Calculated properties

Formula & Space group & Theory & net magnetization [Bohr magnetons per atom] \\
\hline
EuIr2Sb2 & P4/nmm & r²SCAN & 0.0 \\
Na3SbO4 & P2/c & r²SCAN & 0.0 \\
HfNTiZn & Cmcm & r²SCAN & 0.0 \\
beta-zirconium monosilicide & - & r2SCAN+rVV10 & 0.0 \\